Computed values

Formula; Symmetry; System; Theory; Result
ZrSc3N4; Pm-3m; spin-orbit: if heavy; DFT (r2SCAN); "logarithmic mean energy of the phonons that couple 46.7 meV; product of λ and the phonons' mean square energy in r2SCAN, with any correction for spin-orbit coupling 764 meV²"
Sn2Pb3; Cmcm; -; DFT-PBEsol; "logarithmic mean energy of the phonons that couple 5.0 meV; London penetration depth without defects 52 nm; coherence length without defects 82 nm; spread of the superconducting gap over the Fermi surface 26 %; product of λ and the phonons' mean square energy 56 meV²"